K2LiTe [R3m] / r2SCAN+rVV10 / ΔEf -0.86 eV/atom
AcCdAsSe [I-4m2] / r2SCAN+rVV10 / ΔEf -1.33 eV/atom
TaTeCl3 [P2/c] / r²SCAN / ΔEf -1.24 eV/atom
Cu(HCO3)(NO3) [Pmn21] / r2SCAN+U+rVV10 / ΔEf -0.87 eV/atom